Calculations on an O atom (bonded to 1 In and 3 Zn at 1.91 to 2.25 Å) in a-InGaZnO4 (low density, 5.24 g/cc) (defect-free, quenched sample 2) with LAK on r²SCAN geometries (remark: such values missed their lab check; a learned potential made the glass) yield a ¹⁷O quadrupole coupling C_Q (eQV_zz/h) of 1.98 MHz.